C on N's site next to Y on Al's site in wurtzite AlN (P63mc) (charge 0, spin 1/2, about C3v symmetry, nucleus: Al with 4 N at 1.89 to 1.95 Å, 7.15 Å from the atom with the most spin) was studied in HSE06 hybrid DFT (remark: the isotropic part lacks core polarization), where its smallest-magnitude principal value of the ²⁷Al hyperfine tensor equals 0.74 MHz, its aluminum-27 A-tensor principal value ranked second by magnitude equals 0.74 MHz and its principal ²⁷Al hyperfine coupling of largest magnitude equals 1.50 MHz.
Aluminum-site niobium (Nb_Al) in α-Al2O3 (charge 0, spin 1, about C3 symmetry, nucleus: Al with 6 O at 1.82 to 1.99 Å, 3.24 Å from the atom with the most spin, mean of 3 alike) was studied in HSE06 hybrid DFT (remark: the isotropic part lacks core polarization), where its smallest-magnitude principal value of the ²⁷Al hyperfine tensor equals 7.01 MHz, its aluminum-27 A-tensor principal value ranked second by magnitude equals 7.45 MHz and its principal ²⁷Al hyperfine coupling of largest magnitude equals 9.24 MHz.